Computed values

Within PBEsol, Sc6PtAl2 (P-62m, hexagonal) (using the Hf6PtAl2 cell parameters) is found to have a calculated E_g of 0.0 eV. ordered InSe0.5S0.5 (R3m, rhombohedral) was studied in WC, where its calculated E_g equals 0.0 eV.